Calculated properties

Formula & Symmetry & Case & Functional & Remark & Result \\
\hline
Zn4P6N12S & I-43m & S on N's site, in equilibrium with the phases into which the crystal would decompose & r²SCAN with HSE06 band edges & - & formation energy at the VBM for charge state +1 0.11 eV; formation energy at the VBM for charge state 0 4.82 eV; formation energy at the VBM for charge state -1 8.45 eV \\
TcAl₆ & #63 & (110) slab, outermost layer Al, subsurface 2 Al & r2SCAN & - & Al surface-atom displacement along the outward normal, referenced to the slab center -0.35 angstrom \\
Cs₃Pr₂PmS₆ & #12 & hole trapped by its own lattice distortion & r²SCAN+rVV10 & - & polaron binding energy 0.08 eV; level position above the VBM 0.48 eV; lattice distortion energy 0.40 eV \\
Au₂O₃ & #43 & Cl_O, 8a site (0, 0, 0.06), in equilibrium with the host's decomposition products & r²SCAN with HSE06 band edges & - & formation energy ΔEf with the Fermi level at the center of the bandgap 1.73 eV \\
YScIr2 & P4/mmm & (100) surface, ending in half a plane of Ir over YSc & r2SCAN & - & Ir surface-atom displacement along the outward normal, referenced to the slab center -0.36 angstrom \\
HgCdTeSe & #160 & Te_Se, at the defect's most favorable μ limit & r²SCAN+rVV10 with HSE06 band edges & Its formation energy is below zero at every Fermi level, so either the crystal takes up this defect in bulk, or a competing phase that would limit it isn't listed & formation energy ΔEf with the Fermi level at the center of the bandgap -0.22 eV \\
ordered In₁.₅Al₀.₅O₃ & #148 & (213̄4) slab, outermost layer In₂O₃, subsurface In₂Al₂O₆ & r2SCAN & - & surface energy σ 1.38 J m⁻² \\
Y₂Te₃ & #166 & Sm_Y, at the defect's most favorable μ limit & r²SCAN+rVV10 with HSE06 band edges & - & formation energy at the VBM for charge state 0 0.45 eV \\